r²SCAN + Landauer transport predicts that NiAl (CsCl structure) Σ3 (112)[11̄0] STGB containing Co substituted for Al (2.49 solute atoms per nm²) (remark: this method missed its lab check on pure metals' clean boundaries; the functionals differ widely on the added resistance; what a magnetic solute adds depends strongly on the functional; may not be converged) has a specific resistance added to the clean boundary's of 0.097 fΩ m², a specific resistance of 0.388 fΩ m², a mean electron reflection probability of 28.9 % and a Landauer conductance per area of 0.7445 ×10¹⁵ S/m².
LAK + Landauer transport predicts that W on the Al site at the Σ5 (210)[001] symmetric tilt grain boundary of L1_2 Al₃Sc (2.68 solute atoms per nm²) (remark: the same calculation in r2SCAN missed its lab check on pure metals' clean boundaries; may not be converged) has a specific resistance added to the clean boundary's of 1.35 fΩ m², a specific resistance of 2.91 fΩ m², a mean electron reflection probability of 62.6 % and a Landauer conductance per area of 0.2150 ×10¹⁵ S/m².
LDA + Landauer transport predicts that Co solute at the fcc Rh Σ7 (321)[1̄11] STGB (substituting for Rh, 3.7 solute atoms per nm²) (remark: the same calculation in r2SCAN missed its lab check on pure metals' clean boundaries; what a magnetic solute adds depends strongly on the functional; may not be converged) has a specific resistance added to the clean boundary's of -0.031 fΩ m², a specific resistance of 0.475 fΩ m², a mean electron reflection probability of 52.2 % and a Landauer conductance per area of 1.099 ×10¹⁵ S/m².
LDA + Landauer transport predicts that the Co-decorated (101̄2)[12̄10] symmetric tilt grain boundary in hcp Ru (substituting for Ru, 1.46 solute atoms per nm²) (remark: the same calculation in r2SCAN missed its lab check on pure metals' clean boundaries; what a magnetic solute adds depends strongly on the functional; the functionals differ on the solute's moment; may not be converged; its magnetic state is unsure) has a specific resistance added to the clean boundary's of -0.016 fΩ m², a specific resistance of 0.523 fΩ m², a mean electron reflection probability of 47.7 % and a Landauer conductance per area of 0.9110 ×10¹⁵ S/m².